DFT results

hafnium silicate (HfSiO4) (No. 141), V(O)–P(Si), in its lowest form at each charge by r2SCAN (remark: not checked against measurements) → (-3/-1) charge transition level above the VBM 4.95 eV, ∂(ε(-1/-3) − E_VBM)/∂P 24 meV/GPa, pressure derivative of the (-1/-3) level depth below the conduction-band minimum 1 meV/GPa
ferroelectric orthorhombic hafnium oxide, Pd(i) center by DD-RSH-CAM (remark: a lower state may be missing; less sure for a partly filled d or f shell; this method missed its lab check) → (-2/0) charge transition level above the VBM 5.53 eV, (-2/0) charge transition level below the CBM 1.57 eV
bixbyite indium oxide (No. 206), Pd(In) center, in its lowest form at each charge by r2SCAN (remark: one charge would lose its carrier to a band; not checked against measurements) → (0/+1) charge transition level above the VBM 1.76 eV, ∂(ε(+1/0) − E_VBM)/∂P 16 meV/GPa, pressure derivative of the (+1/0) level depth below the conduction-band minimum 17 meV/GPa
magnesium oxide (MgO), In(Mg) center by HSE06 (remark: a lower state may be missing; the host's gap may be too narrow; this method missed its lab check) → (-1/+1) charge transition level above the VBM 5.85 eV, (-1/+1) charge transition level below the CBM 0.69 eV
silicon (Si), Ta(Si) center, in its lowest form at each charge by HSE06 → (0/+1) charge transition level above the VBM 0.36 eV, ∂(ε(+1/0) − E_VBM)/∂P 60 meV/GPa, pressure derivative of the (+1/0) level depth below the conduction-band minimum -77 meV/GPa; vs experimental value: Si (Fd-3m): defect level above the valence band = 0.58 eV (for Ta, donor)
adjacent S vacancies on opposite sides of the layer in free-standing monolayer 1T-SnS2 by r2SCAN+rVV10 (remark: such values missed their lab check) → (+1/+2) charge transition level above the VBM 0.33 eV, (+1/+2) charge transition level below the CBM 1.62 eV, vacuum-aligned ε(+2/+1) -6.78 eV, (0/+1) charge transition level above the VBM 0.96 eV, (0/+1) charge transition level below the CBM 0.99 eV, vacuum-aligned ε(+1/0) -6.15 eV
carbon atom replacing selenium in a free-standing 1T-ZrSe2 monolayer by r2SCAN+rVV10 with spin–orbit coupling (remark: a shallow level, mostly set by the cell's size; depends on the cell's size; one charge is never the lowest in HSE06 (negative U); such values missed their lab check) → (-2/-1) charge transition level above the VBM 0.40 eV, (-2/-1) charge transition level below the CBM 0.29 eV, vacuum-aligned ε(-1/-2) -5.44 eV
substitutional defect Mg_Ga in an unsupported GaS sheet one monolayer thick by HSE06 (remark: such values missed their lab check) → (0/+1) charge transition level above the VBM 0.86 eV, (0/+1) charge transition level below the CBM 2.38 eV, vacuum-aligned ε(+1/0) -5.92 eV, (-1/0) charge transition level above the VBM 1.40 eV, (-1/0) charge transition level below the CBM 1.83 eV, vacuum-aligned ε(0/-1) -5.37 eV
alpha-quartz SiO2 (P3221), vacancy of O next to a vacancy of Si, net spin 1 μB at charge -1 and 0 μB at charge -2 by DD-r2SCAN (remark: it has rearranged away from the named sites) → (-2/-1) charge transition level above the VBM 6.00 eV, (-2/-1) charge transition level below the CBM 4.58 eV
W at the Se position paired with a vacancy of Se across the layer in a free-standing 2H-WSe2 monolayer by r2SCAN+rVV10 with spin–orbit coupling (remark: such values missed their lab check) → (-1/0) charge transition level above the VBM 1.22 eV, (-1/0) charge transition level below the CBM 0.20 eV, vacuum-aligned ε(0/-1) -3.87 eV
baddeleyite (zirconia), S(O) center, on the 4e site with 3 Zr + 1 O neighbours at a mean 2.21 Å by DD-RSH-CAM (remark: an unsure finite-size correction) → (+4/+6) charge transition level above the VBM 2.19 eV, (+4/+6) charge transition level below the CBM 4.10 eV
an adatom of H on free-standing monolayer GaSe by r2SCAN+rVV10 with spin–orbit coupling (remark: the same atoms are lower as another defect; one charge is never the lowest in HSE06 (negative U); such values missed their lab check) → (0/+1) charge transition level above the VBM 1.51 eV, (0/+1) charge transition level below the CBM 1.06 eV, vacuum-aligned ε(+1/0) -4.55 eV, (-1/0) charge transition level above the VBM 1.58 eV, (-1/0) charge transition level below the CBM 0.99 eV, vacuum-aligned ε(0/-1) -4.48 eV
rutile germanium dioxide, As(O) center by DD-RSH-CAM (remark: an unsure finite-size correction; the host's gap may be too wide; this method missed its lab check) → (+3/+5) charge transition level above the VBM 2.96 eV, (+3/+5) charge transition level below the CBM 2.27 eV
4H-silicon carbide (No. 186), Ca(C) center, on the 2b site with 4 Si neighbours at a mean 1.88 Å by r2SCAN with HSE06 band edges (remark: an unsure finite-size correction; the host's gap may be too narrow) → (+3/+4) charge transition level above the VBM 0.41 eV, (+3/+4) charge transition level below the CBM 2.73 eV, (+2/+3) charge transition level above the VBM 1.06 eV, (+2/+3) charge transition level below the CBM 2.08 eV
substitutional defect F_O in an unsupported SnO sheet one monolayer thick by r2SCAN+rVV10 with spin–orbit coupling (remark: such values missed their lab check) → (-2/-1) charge transition level above the VBM 3.80 eV, (-2/-1) charge transition level below the CBM -0.40 eV, vacuum-aligned ε(-1/-2) -2.06 eV
zinc selenide (ZnSe), B(i) center by G₀W₀@r2SCAN + r2SCAN relaxation energies (remark: a lower state may be missing; the host's gap may be too narrow; not converged with the cell's size; not checked against measurements) → (0/+1) charge transition level above the VBM 2.06 eV, (-1/0) charge transition level above the VBM 2.46 eV